First-principles data

Crystal & Case & Functional & Remark & Result \\
\hline
vapor-phase abstraction reaction of RhH(CO)$_{4}$ with chlorine atoms producing Rh(CO)$_{4}$ and HCl & - & ωB97X-D3(BJ) & - & Hirshfeld charge on the Rh in the first product 0.12 e; Cl-H distance (new bond in the second product) 1.28 Å; Cl-H Mayer bond order (new bond in the second product) 0.99; Hirshfeld charge on the Cl in the second product -0.13 e \\
Bi_2 on clean ZrN(100) & most stable structure located, not reacted with the substrate & r²SCAN+rVV10 & this method missed its lab check & binding energy per atom against isolated adatoms (positive if bound) -0.16 eV; energy to detach one atom as an isolated adatom -0.31 eV; binding energy per atom against free atoms (positive if bound) 2.84 eV \\